We ran r2SCAN on La5CoGa2 (space group Pbam) and found that its shear modulus is 16 GPa and its elastic modulus (E) is 42 GPa.
When Mo3N3H (space group P-3m1) is calculated with r2SCAN, the shear modulus is 132 GPa and the elastic modulus (E) is 348 GPa.
When BiMg2ScO6 (space group R3) is calculated with r2SCAN, the shear modulus is 75 GPa and the elastic modulus (E) is 192 GPa.
We ran r2SCAN on Li2Co12Ni7 (space group P-3m1) and found that its shear modulus is 75 GPa and its elastic modulus (E) is 198 GPa.
When MgP2 (space group Pna2_1) is calculated with r2SCAN, the shear modulus is 25 GPa and the elastic modulus (E) is 65 GPa.
We ran r2SCAN+U on α-NiMoO4 (space group C2/m) and found that its shear modulus is 52 GPa and its elastic modulus (E) is 138 GPa.
When Cd2OF2 (space group Ibca) is calculated with r2SCAN+rVV10, the shear modulus is 23 GPa and the elastic modulus (E) is 65 GPa.
When DyMgB5O10 (space group P21/c) is calculated with r2SCAN, the shear modulus is 76 GPa and the elastic modulus (E) is 198 GPa.
We ran r2SCAN+rVV10 on Tl2SiSe3 (space group P-1) and found that its shear modulus is 9 GPa and its elastic modulus (E) is 24 GPa.
When KTa4Si8N16 (space group P-6m2) is calculated with r2SCAN, the shear modulus is 53 GPa and the elastic modulus (E) is 134 GPa.
We ran r2SCAN on Bi3O4Cl (space group I23) and found that its shear modulus is 22 GPa and its elastic modulus (E) is 56 GPa.
When TlRhTe2 (space group R-3m) is calculated with r2SCAN+rVV10, the shear modulus is 23 GPa and the elastic modulus (E) is 59 GPa.
We ran r2SCAN+rVV10 on W5O12F6 (space group P1) and found that its shear modulus is 19 GPa and its elastic modulus (E) is 47 GPa.
We ran r2SCAN on Cu4In4PTe7 (space group F-43m) and found that its shear modulus is 18 GPa and its elastic modulus (E) is 50 GPa.
We ran r2SCAN on ordered LiGa0.25Al0.75O2 (space group R-3m) and found that its shear modulus is 107 GPa and its elastic modulus (E) is 259 GPa.
When NaSrWReO8 (space group I-4) is calculated with r2SCAN, the shear modulus is 24 GPa and the elastic modulus (E) is 63 GPa.
We ran r2SCAN on LiMg2Pd2 (space group I4/mmm) and found that its shear modulus is 32 GPa and its elastic modulus (E) is 84 GPa.
We ran r2SCAN+rVV10 on LuCdAsSe (space group P6_3mc) and found that its shear modulus is 24 GPa and its elastic modulus (E) is 65 GPa.
We ran r2SCAN+U on Y5W4Mo2O26 (space group P-1) and found that its shear modulus is 34 GPa and its elastic modulus (E) is 89 GPa.
We ran r2SCAN on Rb2GeBr4 (space group P2_1/m) and found that its shear modulus is 6 GPa and its elastic modulus (E) is 14 GPa.
We ran r2SCAN+U+rVV10 on Co4Cr5O19 (space group P-1) and found that its shear modulus is 5 GPa and its elastic modulus (E) is 12 GPa.
We ran PBEsol on CuAg5Zn4Al2 (space group Pmm2) and found that its shear modulus is 37 GPa and its elastic modulus (E) is 99 GPa.
We ran r2SCAN on Au4Ge5P3 (space group P1) and found that its shear modulus is 33 GPa and its elastic modulus (E) is 88 GPa.
We ran r2SCAN on Sc15VRu8Pt8 (space group F-43m) and found that its shear modulus is 68 GPa and its elastic modulus (E) is 178 GPa.